## rutile SnO2 [P42/mnm], Ir on Sn's site, charge +2, spin 1/2, about D2h symmetry, nucleus: Ir with 6 O at 1.87 to 1.95 Å, part of the defect and with the most spin
hybrid DFT (HSE06) results
remark: transition-metal guests' couplings missed their lab check; the orbital term is left out, and may be large; the isotropic part lacks core polarization; in a test radical the isotropic part was over 25% off the all-electron value
axial ¹⁹³Ir hyperfine coupling b (A∥ = a + 2b): -19.1 MHz

## MgO(111) (hydroxylated, bridging OH: 13.1 nm⁻²), Zn atom (bonded to 2 C, and to O of the surface) of intact adsorbed ZnEt2, surface concentration Γ = 1.09 nm⁻²
r2SCAN+rVV10 results
shortest bond length Zn-C: 1.99 Å
longest bond length Zn-C: 2.00 Å
bond length Zn-O (to the surface): 2.13 Å
height above the adsorbate-free surface's top heavy atom: 2.1 Å